{"formula": "MoCr3O8", "sg": "Cmmm", "case": "at p = 3 GPa", "xc": "PBE", "N(E) within ~0.4 eV of EF [states/eV per atom]": 0.347, "degree of spin polarisation around EF [%]": 81.86, "maximum atom-resolved spin moment [μ_B]": 2.073}
{"formula": "NbW2CN2", "sg": "P3m1", "case": "at p = 4 GPa", "xc": "PBEsol", "N(E) within ~0.4 eV of EF [states/eV per atom]": 0.513}
{"formula": "MnFeP2", "sg": "Cm", "xc": "AM05", "N(E) within ~0.4 eV of EF [states/eV per atom]": 0.767, "degree of spin polarisation around EF [%]": -7.80, "maximum atom-resolved spin moment [μ_B]": 0.496}
{"formula": "PtNiSi2", "sg": "Pm", "case": "under +4.5% shear between [100] and [010]", "xc": "PBEsol", "N(E) within ~0.4 eV of EF [states/eV per atom]": 0.290, "E_strain [meV/atom]": 7.970, "shear stress τ [GPa]": 4.173}
{"formula": "Zr5CuSn3", "sg": "P63/mcm", "case": "[0001] axis strained uniaxially by +3%", "xc": "PBEsol", "N(E) within ~0.4 eV of EF [states/eV per atom]": 0.805, "E_strain [meV/atom]": 10.36, "longitudinal stress in uniaxial tension (+) or compression (−) [GPa]": 5.330}
{"formula": "YVAs2", "sg": "P4/mmm", "case": "under biaxial strain of -1.5% in the (001) plane", "xc": "LDA", "N(E) within ~0.4 eV of EF [states/eV per atom]": 0.759, "maximum atom-resolved spin moment [μ_B]": 2.207}
{"formula": "WMoTa2S8", "sg": "P3m1", "case": "at 2 GPa", "xc": "r²SCAN", "N(E) within ~0.4 eV of EF [states/eV per atom]": 0.313}
{"formula": "TaNb5P6", "sg": "Pmm2", "xc": "PBEsol", "N(E) within ~0.4 eV of EF [states/eV per atom]": 0.281}
{"formula": "V4CP2", "sg": "P-62m", "case": "-3% uniaxial strain along [11-20]", "xc": "PBE", "N(E) within ~0.4 eV of EF [states/eV per atom]": 0.634, "E_strain [meV/atom]": 10.09, "longitudinal stress in uniaxial tension (+) or compression (−) [GPa]": -9.308}
{"formula": "beta-silver telluride", "sg": "P21/c", "case": "biaxially strained by +1.6% in the (010) plane, cell otherwise fixed", "xc": "PBE", "remark": "doubtful", "N(E) within ~0.4 eV of EF [states/eV per atom]": 0.081}
{"formula": "WMoN2", "sg": "Cc", "case": "-1% biaxial strain in the (001) plane", "xc": "PBE", "N(E) within ~0.4 eV of EF [states/eV per atom]": 0.399, "E_strain [meV/atom]": 3.969, "mean in-plane normal stress in the tension-positive convention [GPa]": -6.324}
{"formula": "Ti3ZrNb2N6", "sg": "P3m1", "xc": "PBE", "N(E) within ~0.4 eV of EF [states/eV per atom]": 0.440}
{"formula": "Al8C3Si3", "sg": "C2/m", "xc": "PW91", "N(E) within ~0.4 eV of EF [states/eV per atom]": 0.247}
{"formula": "iron mononitride (FeN)", "sg": "I4/mmm", "xc": "r2SCAN+rVV10", "N(E) within ~0.4 eV of EF [states/eV per atom]": 0.814, "maximum atom-resolved spin moment [μ_B]": 2.801}
{"formula": "Re4S5Se3", "sg": "Pm", "case": "-1.5% biaxial strain in the (001) plane", "xc": "optB88-vdW", "N(E) within ~0.4 eV of EF [states/eV per atom]": 0.276}
{"formula": "ScCu2", "sg": "I41/amd", "xc": "LDA", "N(E) within ~0.4 eV of EF [states/eV per atom]": 0.686}
{"formula": "Hf2ZrNbO8", "sg": "Pmm2", "xc": "PBEsol", "remark": "doubtful", "N(E) within ~0.4 eV of EF [states/eV per atom]": 0.256}
{"formula": "Mn2ZnS3", "sg": "C2/m", "case": "chemically ordered, Immm", "xc": "PBEsol", "remark": "not the ground state", "N(E) within ~0.4 eV of EF [states/eV per atom]": 0.528, "degree of spin polarisation around EF [%]": -18.55, "maximum atom-resolved spin moment [μ_B]": 3.777}
{"formula": "Nb2CN", "sg": "Pmmm", "case": "[010] axis strained uniaxially by +1.5%", "xc": "PBE", "N(E) within ~0.4 eV of EF [states/eV per atom]": 0.429, "E_strain [meV/atom]": 3.006, "longitudinal stress in uniaxial tension (+) or compression (−) [GPa]": 5.931}
{"formula": "CrMnNi2As2", "sg": "P-62m", "xc": "PBEsol", "N(E) within ~0.4 eV of EF [states/eV per atom]": 0.651, "degree of spin polarisation around EF [%]": -8.89, "maximum atom-resolved spin moment [μ_B]": 2.920}
{"formula": "TiTaW2Co12", "sg": "Amm2", "case": "biaxially strained by +1.5% in the (001) plane, cell otherwise fixed", "xc": "PBEsol", "N(E) within ~0.4 eV of EF [states/eV per atom]": 1.014, "mean in-plane normal stress in the tension-positive convention [GPa]": 9.424}
{"formula": "Ta2Pt2SSe7", "sg": "Pm", "case": "under biaxial strain of +0.75% in the (001) plane", "xc": "optB88-vdW", "N(E) within ~0.4 eV of EF [states/eV per atom]": 0.360}
{"formula": "HfZrN2", "sg": "P3m1", "xc": "PBEsol", "N(E) within ~0.4 eV of EF [states/eV per atom]": 0.254, "energy per atom referenced to the P-6m2-ordered phase with 25% unlike pairs [meV/atom]": -0.084}
{"formula": "SiGe5C2", "sg": "P3m1", "xc": "vdW-DF", "N(E) within ~0.4 eV of EF [states/eV per atom]": 0.304}